| Compound | Space group | Theory | Long-time d-shell moment in the paramagnet (maximum over sites) [Bohr magnetons] | Maximum short-time (τ = 0) d-shell moment [Bohr magnetons] | Quasiparticle mass enhancement 1/Z |
|---|---|---|---|---|---|
| Ti3Mn2Ru | P4/mmm | PBEsol+DMFT | 0.476 | 1.958 | 1.384 |